Compound	Space group	Functional	Remark	Result
Zr2AlSn	P21/m	r2SCAN meta-GGA	-	electrons per atom (filled shells, Sn 5p) 2.9; band centre from the Fermi level (filled shells, Sn 5p) -2.96 eV
MnPd2Au6	C2/m	r2SCAN meta-GGA	-	elastic constant (C11) 184 GPa; elastic constant (C12) 143 GPa; elastic constant (C13) 129 GPa; elastic constant (C22) 187 GPa; elastic constant (C23) 140 GPa; elastic constant (C33) 192 GPa
As1 C2 Ge1 Hf4	P$\bar{6}$m2	r2SCAN meta-GGA	-	volume 16 Å³ per atom
Cu7 Zr2	C2/m	r2SCAN meta-GGA	-	nearest neighbours (Cu–Cu) 2.40 Å; nearest neighbours (Zr–Cu) 2.78 Å
Al3 Ga2 Mg3 Pd1	P$\bar{6}$2m	r2SCAN meta-GGA	metallic, and in good metals electrons carry most of the heat	electronic thermal conductivity by Wiedemann Franz at 300 K 60 W/(m K); bulk over shear modulus 3.83; longitudinal sound speed 4.97 km/s; transverse sound speed 2.19 km/s; mean sound speed 2.47 km/s; Debye temperature 282 K; minimum lattice thermal conductivity 0.76 W/(m K)
AgInGeS4	I-4	r2SCAN meta-GGA	-	gap slope with pressure 60.1 meV/GPa; calculated gap slope with log volume -2.11 eV; calculated least direct gap slope with log volume -1.46 eV; hydrostatic bulk modulus 35.1 GPa
Sr4PdIn	C2/c	r2SCAN meta-GGA	-	mean Bader basin volume (Sr) 28.3 Å³; mean Bader basin volume (Pd) 45.1 Å³; mean Bader basin volume (In) 73.0 Å³
Ca1 O4 Pd2	I4$_1$/a	HSE06 hybrid DFT	-	calculated band gap 0.0 eV
AuCu3-type PrSn$_3$	-	r2SCAN meta-GGA	4f levels left out	calculated band gap 0.0 eV
Ag1 S2 Y4	Cmcm	r2SCAN meta-GGA	-	mean interband ε2 from 800 to 2500 nm 26
B6 Hf1 Ta4	Cmmm	r2SCAN meta-GGA	-	formation energy -0.9 eV per atom
Ga2 Nb5 Sb1	I4/mcm	r2SCAN meta-GGA	metallic, and in good metals electrons carry most of the heat	bulk over shear modulus 1.72; longitudinal sound speed 6.09 km/s; transverse sound speed 3.48 km/s; mean sound speed 3.87 km/s; Debye temperature 443 K; minimum lattice thermal conductivity 1.1 W/(m K)